Simulation summary

## ordered Sr$_{4}$Te$_{1.5}$Se$_{1.5}$ (space group C2/m)
vdW-DF-cx results
remark: doubtful: it includes the strain energy of another functional's geometry
mixing energy relative to Sr$_{4}$Te$_{3}$ and Sr$_{4}$Se$_{3}$ in the R$\bar{3}$m structure: 20.34 meV per atom

## TaIr, (101) thin film, about 11 Å thick ({210} on the underlying cubic axes), with Rh for the outermost Ir
LDA results
average DOS within approximately ±0.2 eV of the Fermi level: 0.936 states/eV per atom